Task: estimate the r2SCAN+rVV10 result for NiIn2SnTe (P4/mmm, #123).
Answer: electric field gradient (EFG) Vzz at nickel nuclei 3.14 ×10²¹ V/m², η of the EFG at Ni 0.00, Ni NQCC (absolute value) 12.3 MHz, highest-frequency Ni NQR line 6.15 MHz, electric field gradient (EFG) Vzz at indium nuclei -33.5 ×10²¹ V/m² and η of the EFG at In 0.02

Q: What does r2SCAN+rVV10 give for Rb2Bi2PaS6 (C2/m, #12)?
A: The formation energy from the elements is -1.20 eV atom⁻¹.

Task: estimate the r²SCAN result for RhCuSn4 (I41/amd, #141).
Answer: imaginary part of the dielectric constant due to interband transitions at 3 eV 13 and imaginary part of the dielectric constant due to interband transitions at 5 eV 8.3

Q: What does r2SCAN+rVV10 give for FrPdPo (C2/m, #12)?
A: The electric field gradient (EFG) Vzz at polonium nuclei is -78.5 ×10²¹ V/m² and the η of the EFG at Po is 0.23.

Q: What does r²SCAN give for Ni5CuSb2 (I4/mmm, #139)?
A: The PDOS(EF) of nickel 3d orbitals per eV per atom of Ni is 0.91, the PDOS(EF) of copper 3d orbitals per eV per atom of Cu is 0.14, the PDOS(EF) of antimony 5s orbitals per eV per atom of Sb is 0.046 and the PDOS(EF) of antimony 5p orbitals per eV per atom of Sb is 0.47.

Task: estimate the r2SCAN+rVV10 result for Ag2TcBr6 (R-3, #148).
Answer: average net Bader charge per Ag atom 0.54 e, average net Bader charge per Tc atom 1.41 e and average net Bader charge per Br atom -0.41 e

Q: What does r2SCAN+U+rVV10 give for TaVBr6 (P-31m, #162)?
A: The largest local spin moment inside an integration sphere is 2.40 μ_B.

Q: What does r²SCAN give for La2MgPdO6 (R-3, #148)?
A: The first-order pressure coefficient of the electronic gap is 18.7 meV/GPa, the calculated hydrostatic deformation potential of the gap (dE_g/dlnV) is -3.00 eV, the calculated dE_g^dir/d ln V is -3.00 eV and the K is 160 GPa.

Task: estimate the r2SCAN+U result for LuCu3Fe4O12 (Im-3, #204).
Answer: distance between the nearest copper and oxygen atoms 1.86 angstrom, distance between the nearest iron and oxygen atoms 1.99 angstrom and distance between the nearest lutetium and oxygen atoms 2.56 angstrom

Q: What does r²SCAN give for BaPt4Sn4 (P42/n, #86)?
A: The N(EF) including spin-orbit coupling is 0.34 per eV per atom.

Task: estimate the HSE result for AgNiCl2F3 (C2/c, #15).
Answer: magnitude of the largest Ni magnetic moment within atomic spheres 1.69 μ_B

Task: estimate the r2SCAN with spin–orbit coupling result for ZrFe5Al7 (Imm2, #44).
Answer: spin magnetisation 0.65 T

Q: What does r2SCAN with spin–orbit coupling give for dry ice (carbon dioxide)?
A: The r2SCAN-calculated gap including spin-orbit effects is 7.59 eV.

Task: estimate the r²SCAN result for EuEr2S4 (Pnma).
Answer: elastic modulus c44 46.0 GPa, elastic modulus c55 28.0 GPa and elastic modulus c66 35.0 GPa

Task: estimate the r2SCAN+rVV10 result for C20H14O2 (P-1).
Answer: electric field gradient (EFG) Vzz at oxygen nuclei -18.0 ×10²¹ V/m², η of the EFG at O 0.25, O NQCC (absolute value) 11.2 MHz and highest-frequency O NQR line 3.30 MHz

Q: What does r²SCAN give for ScHfZnGa (P4mm)?
A: The saturation magnetization is 0.013 T and the P(EF) is 9 %.